Al2Li2Te3Se (space group C2, no. 5) by PET-OMAD-S (machine-learned potential) => polycrystalline transverse sound velocity 1.824 km s⁻¹, Debye temperature ΘD from the average sound velocity 200.9 K
MgZnSe2 (space group Cm) by HSE06 => polycrystalline transverse sound velocity 2.303 km s⁻¹, Debye temperature ΘD from the average sound velocity 263.6 K
In2Ga2As3Sb (space group Fmm2, no. 42) by MACE-MPA-0 (machine-learned potential) => polycrystalline transverse sound velocity 2.111 km s⁻¹, Debye temperature ΘD from the average sound velocity 230.7 K
Ra4AsP3H4 (space group R3m) by GGA-PBEsol => polycrystalline transverse sound velocity 1.698 km s⁻¹, Debye temperature ΘD from the average sound velocity 189.7 K
GaNaGeSe2S2 (space group C2, no. 5) by PET-OMAD-S (machine-learned potential) => polycrystalline transverse sound velocity 1.707 km s⁻¹, Debye temperature ΘD from the average sound velocity 192.7 K
Hf4Ge4SeS3 (space group I4mm, no. 107) by GGA-PBEsol => polycrystalline transverse sound velocity 3.047 km s⁻¹, Debye temperature ΘD from the average sound velocity 388.6 K
HfMnO3 (space group R-3, no. 148) by GGA-PBEsol => polycrystalline transverse sound velocity 2.416 km s⁻¹, Debye temperature ΘD from the average sound velocity 355.4 K
Si6CSn2Ge3 (space group C2, no. 5) by PET-OMAD-S (machine-learned potential) => polycrystalline transverse sound velocity 3.285 km s⁻¹, Debye temperature ΘD from the average sound velocity 397.9 K
Rh4VTa3 (space group I4/mmm, no. 139) by PET-OMat-S (machine-learned potential) => polycrystalline transverse sound velocity 2.409 km s⁻¹, Debye temperature ΘD from the average sound velocity 323.6 K
HfLa2N (space group Immm, no. 71) by GGA-PBEsol => polycrystalline transverse sound velocity 1.812 km s⁻¹, Debye temperature ΘD from the average sound velocity 206.8 K
SnPt2Ti2Si (space group P-4m2, no. 115) by PET-OMAD-S (machine-learned potential) => polycrystalline transverse sound velocity 2.574 km s⁻¹, Debye temperature ΘD from the average sound velocity 327.4 K
AgLiRuSc3 (space group I4/mmm, no. 139) by PET-OMat-S (machine-learned potential) => polycrystalline transverse sound velocity 2.446 km s⁻¹, Debye temperature ΘD from the average sound velocity 304.6 K
CdSr2O3 (space group Immm, no. 71) by GGA-PBEsol => polycrystalline transverse sound velocity 2.621 km s⁻¹, Debye temperature ΘD from the average sound velocity 346.3 K
La4S2TeSeH4 (space group C2/m, no. 12) by PET-OMat-S (machine-learned potential) => polycrystalline transverse sound velocity 2.698 km s⁻¹, Debye temperature ΘD from the average sound velocity 330.1 K
KRbSe (space group Pnma, no. 62) by GGA-PBEsol => polycrystalline transverse sound velocity 1.668 km s⁻¹, Debye temperature ΘD from the average sound velocity 169.1 K
Al6GaP4As3 (space group R3m, no. 160) by r²SCAN => polycrystalline transverse sound velocity 3.921 km s⁻¹, Debye temperature ΘD from the average sound velocity 466.4 K
Sr2As2O2S3 (space group C2/m, no. 12) by GGA-PBEsol => polycrystalline transverse sound velocity 2.608 km s⁻¹, Debye temperature ΘD from the average sound velocity 318.9 K
Rb4I3BrF4 (space group Amm2) by PET-MAD-S 1.6 (machine-learned potential) => polycrystalline transverse sound velocity 1.346 km s⁻¹, Debye temperature ΘD from the average sound velocity 145.8 K
Al2InPAs2 (space group I-4m2, no. 119) by GGA-PBEsol => polycrystalline transverse sound velocity 2.954 km s⁻¹, Debye temperature ΘD from the average sound velocity 341.6 K
CsMg2Zn2As3 (space group Pmmm) by GGA-PBEsol => polycrystalline transverse sound velocity 2.188 km s⁻¹, Debye temperature ΘD from the average sound velocity 248.8 K
GaAl3Cu2O8 (space group R-3m, no. 166) by MACE-MPA-0 (machine-learned potential) => polycrystalline transverse sound velocity 3.688 km s⁻¹, Debye temperature ΘD from the average sound velocity 572.1 K
Mn3BeTe4 (space group Cm, no. 8) by GGA-PBEsol => polycrystalline transverse sound velocity 1.564 km s⁻¹, Debye temperature ΘD from the average sound velocity 174.9 K
AgZnInTe2Se (space group P1) by GGA-PBEsol => polycrystalline transverse sound velocity 1.700 km s⁻¹, Debye temperature ΘD from the average sound velocity 184.6 K
ZnMg4S3Se2 (space group Cm, no. 8) by MACE-MPA-0 (machine-learned potential) => polycrystalline transverse sound velocity 2.642 km s⁻¹, Debye temperature ΘD from the average sound velocity 305.4 K
AlV (space group Cmmm, no. 65) by GGA-PBEsol => polycrystalline transverse sound velocity 4.221 km s⁻¹, Debye temperature ΘD from the average sound velocity 582.4 K
InB4As5 (space group Imm2) by PET-MAD-S 1.6 (machine-learned potential) => polycrystalline transverse sound velocity 3.855 km s⁻¹, Debye temperature ΘD from the average sound velocity 503.3 K
PdCs2ClBr3 (space group Amm2, no. 38) by GGA-PBEsol => polycrystalline transverse sound velocity 1.238 km s⁻¹, Debye temperature ΘD from the average sound velocity 120.3 K
CoCu8 (space group I4/mmm) by GGA-PBEsol => polycrystalline transverse sound velocity 2.562 km s⁻¹, Debye temperature ΘD from the average sound velocity 382.8 K
InSr2NaI2Br4 (space group P1, no. 1) by MACE-MPA-0 (machine-learned potential) => polycrystalline transverse sound velocity 1.193 km s⁻¹, Debye temperature ΘD from the average sound velocity 116.0 K
BiAuKCs (space group Ama2, no. 40) by GGA-PBEsol => polycrystalline transverse sound velocity 0.913 km s⁻¹, Debye temperature ΘD from the average sound velocity 90.19 K
Sn2GeSi (space group Pmm2, no. 25) by GGA-PBEsol => polycrystalline transverse sound velocity 2.487 km s⁻¹, Debye temperature ΘD from the average sound velocity 272.2 K
Al3Co2 (space group I4/mmm, no. 139) by GGA-PBEsol => polycrystalline transverse sound velocity 4.006 km s⁻¹, Debye temperature ΘD from the average sound velocity 578.0 K